Computed values

Within r²SCAN, BaRhO₃ (space group #221) is found to have an excess volume of the spin-polarised over the non-spin-polarised state of 1.21 % and a magnetic deformation Σ_M of 0.23 %.